Computed values

With PW91, we obtain for an atomically thin sheet of AlGa5Se5S (remark: doubtful) an electron affinity of 3.60 eV.
Calculations on a neutral Cd vacancy in MgCdZnO3 (P3m1) (24-atom cell) with PBEsol yield a mean outward shift of the defect site's first shell of neighbours of 0.093 Å and a largest shift of a host atom of 0.105 Å.